DFT results

crystal & symmetry & case & functional & remark & equilibrium activation energy Q for diffusion via N vacancies in the Ti-rich limit, measured from its lowest-energy site [eV] & Q (V_N mechanism, equilibrium, N-rich, from the most stable site) [eV] \\
\hline
cubic TiN & Fm-3m, #225 & Pt dissolved, rich limits set by the pure elements or spontaneous vacancies, ignoring other compounds & r2SCAN & this method missed its lab check & 3.45 & 7.56 \\